First-principles data

We ran r²SCAN ΔSCF on an O atom (bonded to 3 Hf at 2.06 to 2.08 Å; 2.5 Å from the defect's centre; 3.5 Å into the monoclinic HfO2(010) from the electrode's outer plane) at an O vacancy (4.0 Å into the monoclinic HfO2(010) from the electrode's outer plane) in a stack of monoclinic HfO2(010) sandwiched between Mo(110) electrodes (remark: atoms' shifts narrowly missed their lab check; one small model of the interface) and found that its O 1s CLS vs. the same atom with the defect absent is -0.07 eV.

When α-Ga2O3 (R-3c) doped with Ge on 6.25% of the Ga sites (2.6×10²¹ cm⁻³) (periodic array of neutral dopants, at the undoped r2SCAN lattice, no spin-orbit coupling) is calculated with HSE06 on r²SCAN geometries (remark: this method missed its lab check), the calculated doping-induced change in the separation of the host-like conduction and valence band edges is -0.407 eV.

When the reaction H2O(g) → OH* + H* (dissociative adsorption; OH goes to the Ge adatom and H to the Ge rest atom) at an adatom and the nearest rest atom (bare Ge and bare Ge) on bare Ge(111)-(2×2) surface with adatoms (1.66 nm² cell) is calculated with transition-state theory on RPBE//r²SCAN+rVV10 (remark: r2SCAN+rVV10 missed its lab check on barriers), the common logarithm of the barrier-crossing frequency per free site, in s⁻¹, from the gas at 1 Torr and 300 °C is -4.2, the common logarithm of the barrier-crossing frequency per free site, in s⁻¹, from the gas at 1 Torr and 400 °C is -3.2 and the common logarithm of the barrier-crossing frequency per free site, in s⁻¹, from the gas at 1 Torr and 500 °C is -2.5.

We ran rev-vdW-DF2 on HCOOH* dissociation to HCOO* + H* on CH2CHCH2/Mo(321) with 2.7 CH2CHCH2 species/nm² (1.11 nm² cell) (remark: this method missed its lab check on clean surfaces' barriers; any barrier to entering the layer is left out) and found that its transition-state energy relative to the gas-phase reactant is -1.38 eV.

When a Ca–Be defect pair (Ca_Ga–Be_Ga) in beta-Ga2O3 (C2/m, monoclinic) (charge 0, at a 6-fold site of Ga and a 4-fold site of Ga, C1 symmetry, local vibrational mode: the highest of 2) is calculated with RPBE at r²SCAN's lattice (remark: its lab check passed, but had no case like this), the vibrational frequency in the harmonic approximation is 945 cm-1.

When a C–C defect pair (C_N–C_N) in h-BN (at the measured lattice, charge -1, spin 1/2, about C2v symmetry, nucleus: B with 2 N at 1.45 to 1.46 Å and 1 C at 1.50 Å, 1.5 Å from the atom with the most spin, mean of 2 alike) is calculated with HSE06, the boron-11 quadrupole coupling constant (QCC) is 4.14 MHz, the η is 0.42, the Voronoi atomic spin population ρ is 0.055 electrons and the p-orbital spin population in the atom's PAW sphere is 0.024 electrons.

We ran PBE0-D3(BJ)/SMD//B3LYP-D4 with 12 explicit outer waters on the aqueous ligand substitution [Sb(C2H3O2)(OH)2(H2O)] + C2H4O2 → [Sb(C2H3O2)2(OH)(H2O)] + H2O (ligand, in any protonation state: acetate) (remark: not checked against measurements, and ωB97M-V/SMD's mean absolute error on binding constants is 2.5 log units) and found that its logarithm of the equilibrium constant (log_10 K) at 25 °C is -0.6.

We ran r²SCAN with semicore states on an O atom (bonded to 2 In and 1 Ga at 1.84 to 2.13 Å) (the higher in coupling of 2 such) in amorphous oxide of In and Ga in the atomic ratio 1:2 (defect-free, quenched sample 8) (remark: such values missed their lab check; a learned potential made the glass) and found that its ¹⁷O NMR quadrupolar coupling parameter C_Q is 6.09 MHz.

We ran PBEsol on HSE06 geometries on a Zn–Si defect pair (Zn_Ga–Si_As) in zinc-blende GaAs (F-43m, cubic) (charge -1, spin 1/2, about C3v symmetry, nucleus: Zn with 3 As at 2.43 Å and 1 Si at 2.55 Å, part of the defect, 2.55 Å from the atom with the most spin) and found that its zinc-67 nuclear quadrupole coupling constant (NQCC) is 12.2 MHz and its Voronoi atomic spin population ρ is 0.105 electrons.

When an O atom (neighbours Ga at 1.80 Å (which has 3 O), Zn at 2.06 Å (4 O), Zn at 2.11 Å (4 O), Zn at 2.16 Å (4 O); 2.41 Å from the defect) at an O vacancy (charge +2; the missing O was bonded to 2 Ga and 1 Zn; nearest metals Ga at 1.9 Å, Zn at 2.2 Å, Zn at 3.3 Å, Zn at 3.5 Å and Zn at 3.5 Å) in amorphous oxide of Ga and Zn in the atomic ratio 1:5 is calculated with r²SCAN with a full core hole (remark: such values missed their lab check; a learned potential made the glass; includes a lasting rearrangement of the glass), the shift in the O K-edge absorption threshold with respect to the same atom without the defect is -1.12 eV and the O K-edge XANES centroid shift (same atom, with defect minus without) is -0.04 eV.

When H in place of one Al atom in the top plane of the Al-terminated γ-TiAl(110) surface (indices of the four-atom cell, H sits at the side of the vacancy, whose formation is included) is calculated with rev-vdW-DF2, the height of H relative to the top atomic plane of the clean surface is -0.04 angstrom, the displacement Δr of H from its nominal lattice site is 2.30 angstrom, the nearest-neighbor H–Al distance is 1.84 angstrom, the nearest-neighbor H–Ti distance is 1.93 angstrom, the net Bader charge of H is -0.77 e and the maximum relaxation distance of any host atom is 0.09 angstrom.

When Al on C's site next to Al on C's site in C (Fd-3m) (charge 0, atom: Al with 9 C at 1.77 to 2.15 Å and 1 Al at 2.21 Å, part of the defect) is calculated with r²SCAN ΔSCF (remark: such values missed their lab check, which had only other elements; one k-point can split like atoms by about 0.3 eV), the Al 2p BE shift referenced to the aluminum-on-carbon defect with charge -1 is 4.29 eV, the initial-state Al 2p binding-energy shift with respect to the Al_C defect with charge -1 is 4.26 eV and the final-state component of the Al 2p CLS (vs. Al_C with q = -1) is 0.03 eV.